Computed values

crystal; symmetry; theory; remark; result
monoclinic Ti3NbAs5; #8; r2SCAN+rVV10; -; "density 6.38 g/cm³; energy above competing phases 102 meV/atom; cohesive energy 4.92 eV/atom; states at Fermi level 0.52 per eV per atom"
Si3As2S3; P1; r2SCAN+rVV10; -; "density 2.91 g/cm³; energy above competing phases 23 meV/atom; cohesive energy 4.17 eV/atom"
tetragonal CaAg2S2(110) surface; #141; r2SCAN meta-GGA; -; surface energy 0.54 J/m²
tetragonal ordered MnRh2Sn0.5Ge0.5(112) surface; #123; r2SCAN meta-GGA; -; surface energy 1.51 J/m²
VSe5; C2221; r2SCAN+rVV10; -; "largest atomic moment 1.27 μB; magnetisation 0.00 T; lead of parallel spins over the best other order -1.2 meV per magnetic atom"
triclinic ZnTiSb2O6; #1; r2SCAN+rVV10; -; volume 13.5 Å³ per atom
orthorhombic Zn4In2AsPTe4; #25; r2SCAN+rVV10; -; "density 5.54 g/cm³; energy above competing phases 12 meV/atom; cohesive energy 2.85 eV/atom"
orthorhombic BaHfTe2; #63; r2SCAN meta-GGA; the magnetic order is undecided; "largest atomic moment 0.12 μB; magnetisation 0.00 T; size of the spin polarisation at Fermi level 4 %"